hafnium nitride (P63/mmc), (0001)-plane biaxial strain: +3% by TPSS (remark: doubtful: the k-mesh, or the interpolation on it, may be too coarse) => density of states within about 0.2 eV of the Fermi level 0.242 states/eV per atom, mean Fermi velocity 5.236 10⁵ m/s